Calculations on SrTi2Al20 in Fd-3m with r2SCAN yield a density of 3.04 g/cc, a decomposition energy ΔE_d (compound minus competing phases) of 16 meV per atom, a cohesive energy of the solid of 3.80 eV per atom and a DOS at the Fermi level of 0.30 per eV per atom.